Computed values

When a hafnium dopant on an indium site (Hf$_{In}$) in phi-AgIn$_{2}$ (1-in-16 replacement) is calculated with optB88-vdW, the electronic density of states near the Fermi level (within about 0.4 eV) is 0.443 states/eV per atom.
When a neutral lead-on-sulfur antisite (Pb$_{S}$) in Ta$_{3}$PbS$_{6}$ (P6$_{3}$/mcm, hexagonal) (calculated in a cell of 40 atoms) is calculated with r2SCAN, the electronic density of states near the Fermi level (within about 0.4 eV) is 0.307 states/eV per atom.